Compound & Space group & Case & Theory & Remark & Result \\
\hline
orthorhombic La$_3$Ti$_3$Al$_2$C$_2$ & #69 & - & r²SCAN & - & D(E) averaged from about 0.4 eV below to about 0.4 eV above E$_F$ 0.839 states/eV per atom; frequency of the highest optical mode at Γ in the computed cell 506.4 1/cm \\
rhombohedral In$_3$SnGe$_2$Sb$_3$ & #146 & - & revTPSS & - & D(E) averaged from about 0.4 eV below to about 0.4 eV above E$_F$ 0.375 states/eV per atom \\
cubic Pt$_4$Al$_3$Ga & #229 & - & DFT-LDA & - & D(E) averaged from about 0.4 eV below to about 0.4 eV above E$_F$ 0.363 states/eV per atom \\
monoclinic Ca$_2$AlF$_8$ & #12 & +3% shear strain between [100] and [010] & GGA-PBEsol & - & D(E) averaged from about 0.4 eV below to about 0.4 eV above E$_F$ 1.067 states/eV per atom; strain-induced change in total energy 0.565 meV/atom; shearing stress (τ) 0.478 GPa \\
TiTe & Pnma & - & GGA-PBEsol & - & D(E) averaged from about 0.4 eV below to about 0.4 eV above E$_F$ 0.736 states/eV per atom; frequency of the highest optical mode at Γ in the computed cell 258.6 1/cm \\
rhombohedral SrCu$_2$Ag$_3$ & #160 & - & HSE & - & D(E) averaged from about 0.4 eV below to about 0.4 eV above E$_F$ 0.358 states/eV per atom; frequency of the highest optical mode at Γ in the computed cell 214.3 1/cm \\
Sc5AlSb6 & R3 & - & r²SCAN & - & D(E) averaged from about 0.4 eV below to about 0.4 eV above E$_F$ 0.271 states/eV per atom \\
hexagonal WV$_2$C$_2$Si & #194 & - & SCAN+rVV10 & - & D(E) averaged from about 0.4 eV below to about 0.4 eV above E$_F$ 0.699 states/eV per atom \\
monoclinic BaPtZnIn & #8 & - & optB88-vdW & - & D(E) averaged from about 0.4 eV below to about 0.4 eV above E$_F$ 0.585 states/eV per atom \\
monoclinic In$_2$Ga$_4$N$_4$SbAs & #5 & - & optB88-vdW & - & D(E) averaged from about 0.4 eV below to about 0.4 eV above E$_F$ 0.220 states/eV per atom \\
trigonal Cd$_3$Hg$_3$S$_2$Se$_4$ & #164 & on the lattice of Cd3Sn3S2Se4 & r²SCAN & - & D(E) averaged from about 0.4 eV below to about 0.4 eV above E$_F$ 0.356 states/eV per atom \\
monoclinic InBiS$_2$ & #12 & at 8 GPa & r²SCAN & - & D(E) averaged from about 0.4 eV below to about 0.4 eV above E$_F$ 0.119 states/eV per atom; frequency of the highest optical mode at Γ in the computed cell 371.0 1/cm \\
InGeSb & P3m1 & - & DFT-LDA & - & D(E) averaged from about 0.4 eV below to about 0.4 eV above E$_F$ 0.364 states/eV per atom \\
tetragonal Ti$_3$Ni$_2$Ga & #123 & - & GGA-PBEsol & - & D(E) averaged from about 0.4 eV below to about 0.4 eV above E$_F$ 1.071 states/eV per atom \\
monoclinic LaGd$_3$Y$_4$Bi$_4$ & #12 & - & HSE & - & D(E) averaged from about 0.4 eV below to about 0.4 eV above E$_F$ 0.589 states/eV per atom; spin polarization near the Fermi level 4.76 %; maximum site-projected spin moment 7.775 μB; energy of mixing ΔE$_{mix}$ (reference states: LaYBi and GdYBi, both in space group I4/mmm) 9.62 meV/atom \\
NaCl-type SnAs & - & - & GGA-PBEsol & - & D(E) averaged from about 0.4 eV below to about 0.4 eV above E$_F$ 0.353 states/eV per atom; Hill-averaged shear modulus G$_H$ 37.81 GPa; isotropic Young's modulus in the Voigt–Reuss–Hill (VRH) scheme 96.91 GPa; elastic constant C$_{11}$ 166.6 GPa; elastic constant C$_{12}$ 27.71 GPa; elastic constant C$_{44}$ 24.54 GPa \\
Nb6C3N2 & C2/m & - & r²SCAN & - & D(E) averaged from about 0.4 eV below to about 0.4 eV above E$_F$ 0.382 states/eV per atom \\
trigonal MoTaCN & #157 & - & r²SCAN & - & D(E) averaged from about 0.4 eV below to about 0.4 eV above E$_F$ 0.178 states/eV per atom \\
orthorhombic Ca$_6$Mg$_3$AgAu$_2$ & #65 & - & GGA-PBEsol & - & D(E) averaged from about 0.4 eV below to about 0.4 eV above E$_F$ 0.727 states/eV per atom; frequency of the highest optical mode at Γ in the computed cell 195.4 1/cm; energy of mixing ΔE$_{mix}$ (reference states: Ca$_2$MgAu and Ca$_2$MgAg, both in space group P4/mmm) -1.261 meV/atom \\
trigonal Pt$_5$Se$_6$Te$_4$ & #156 & +0.75% uniaxial strain along [11-20] & rVV10 & - & D(E) averaged from about 0.4 eV below to about 0.4 eV above E$_F$ 0.369 states/eV per atom; strain-induced change in total energy 0.430 meV/atom; σ (uniaxial, tension positive) 0.782 GPa \\
FeS & P63/mmc & - & optPBE-vdW & - & D(E) averaged from about 0.4 eV below to about 0.4 eV above E$_F$ 1.183 states/eV per atom \\
orthorhombic SrPd$_3$Au$_2$ & #65 & - & HSE & doubtful: the average over energy may be far from the value at the Fermi level itself, and can even change the other way & D(E) averaged from about 0.4 eV below to about 0.4 eV above E$_F$ 0.357 states/eV per atom \\
Nb3SeO8 & C2/m & - & MS-PBEl & - & D(E) averaged from about 0.4 eV below to about 0.4 eV above E$_F$ 0.557 states/eV per atom \\
rhombohedral Pt$_6$SnPb$_5$ & #155 & -2.25% biaxial strain in the (0001) plane & OFR2 & - & D(E) averaged from about 0.4 eV below to about 0.4 eV above E$_F$ 0.450 states/eV per atom; strain-induced change in total energy 14.95 meV/atom; mean in-plane stress σ$_∥$ (positive = tensile) -4.899 GPa \\
hexagonal ZrCuSi & #187 & - & TM & doubtful: it relaxed to a cell whose proportions differ from the given one's by over 8% & D(E) averaged from about 0.4 eV below to about 0.4 eV above E$_F$ 0.499 states/eV per atom \\
monoclinic La$_2$CuAgPt$_4$Zn$_4$ & #10 & - & r2SCAN+SOC & - & D(E) averaged from about 0.4 eV below to about 0.4 eV above E$_F$ 0.417 states/eV per atom \\
trigonal InB$_5$P$_4$As$_2$ & #156 & - & optB88-vdW & - & D(E) averaged from about 0.4 eV below to about 0.4 eV above E$_F$ 0.169 states/eV per atom \\
tetragonal MgZr$_2$In$_3$ & #123 & - & GGA-PBEsol & - & D(E) averaged from about 0.4 eV below to about 0.4 eV above E$_F$ 0.569 states/eV per atom; frequency of the highest optical mode at Γ in the computed cell 226.0 1/cm \\
orthorhombic V$_6$Pd$_2$CuAu & #38 & - & GGA-PBEsol & doubtful: it relaxed to a cell whose proportions differ from the given one's by over 8% & D(E) averaged from about 0.4 eV below to about 0.4 eV above E$_F$ 0.877 states/eV per atom; Hill-averaged shear modulus G$_H$ 54.20 GPa; isotropic Young's modulus in the Voigt–Reuss–Hill (VRH) scheme 149.0 GPa; frequency of the highest optical mode at Γ in the computed cell 319.0 1/cm; energy of mixing ΔE$_{mix}$ (reference states: V$_3$PdCu and V$_3$PdAu, both in space group I4mm) 11.48 meV/atom; Poisson's ratio (Voigt–Reuss–Hill average) 0.375 \\
orthorhombic TiTa$_2$W & #71 & - & HSE & - & D(E) averaged from about 0.4 eV below to about 0.4 eV above E$_F$ 0.867 states/eV per atom \\
tetragonal NbAu$_4$ & #87 & - & GGA-PBEsol & - & D(E) averaged from about 0.4 eV below to about 0.4 eV above E$_F$ 0.764 states/eV per atom \\
monoclinic Zr$_2$WN$_3$ & #12 & - & r2SCAN+rVV10 & - & D(E) averaged from about 0.4 eV below to about 0.4 eV above E$_F$ 0.359 states/eV per atom \\